DFT results

Crystal  Space group  Case  Theory  Remark  Result
Nb₃Al₅  Cmmm  -  DFT (PBEsol)  without LO-TO splitting  highest zone-center phonon 350 cm⁻¹
SrAgO₂  P4/mmm  +1.6% uniaxial strain along [001]  HSE06 hybrid DFT  -  volume 15.1 Å³ per atom
LaYPt₂  Amm2  -  r2SCAN meta-GGA  -  lattice constant a 4.525 Å; lattice constant b 3.877 Å; lattice constant c 10.80 Å; density 10.83 g/cm³; mean distance to the nearest neighbour 2.957 Å
K2Ta2SeS3  P3m1  -  DFT (PBEsol)  -  elastic Debye temperature 341.3 K
Pb₅Sn₃  R3m  -  DFT (PBEsol)  -  formation energy 0.22 eV per atom
B4P2AsSb  P-4m2  -  r2SCAN meta-GGA  -  calculated band gap 0.82 eV
MgLu2IrO6  R-3  -  PBEsol+SOC  -  density of states within about 0.2 eV of the Fermi level 0.402 states/eV per atom; largest spin moment on one atom 0.261 μB; largest orbital moment on one atom, in size 0.302 μB
TiTa4Mo  P-1  -  HSE06 hybrid DFT  -  calculated band gap 0.00 eV